Simulation summary

According to revPBE, In2Sc3N5 [C2/m] has an electron band mass of 0.56 m_0.